Calculated properties

r²SCAN on r²SCAN+rVV10 geometries run on OSG (SiCOH) with a Si-CH₂-Si to Si-O-Si ratio of 1:3 (Si₃₂C₁₆O₄₈H₃₂ cell), one CH4 molecule, lowest-energy solute site in one amorphous cell, centred 3.17 Å from the nearest atom of the solute-free host, minimum solute–host separation r(H–H) = 2.69 Å (remark: not checked against measurements; the glass is a bond-switching model) finished: binding energy of the dissolved species in the host (free gas as zero, negative if bound) = -0.11 eV